Computed values

HSE06+D3(BJ) predicts that a neutral S-on-Sn antisite (S_Sn) (site 2 of 2) in Nb₂Sn₂S₇Se (P3m1) (supercell size: 36 atoms, reference: pure elements) (remark: doubtful: it includes the strain energy of another functional's geometry) has an E_f of 3.33 eV.
r2SCAN predicts that a neutral Cu-on-Cd antisite (site 1 of 2) in CuCd2InSe4 (Cm) (32-atom cell, from the pure elements) has an E_f of 1.22 eV.
r2SCAN gives a neutral Sr-on-La antisite (Sr_La) in SrLaCu₂As₂ (P3̄m1) (supercell size: 24 atoms, reference: pure elements) an E_f of 0.63 eV.
N12 gives a neutral Ge-on-Ca antisite (Ge_Ca) in Ca₃Ru₄Ge₄ (I4̄3m) (supercell size: 44 atoms, reference: pure elements) (remark: doubtful: it includes the strain energy of another functional's geometry) an E_f of 1.88 eV.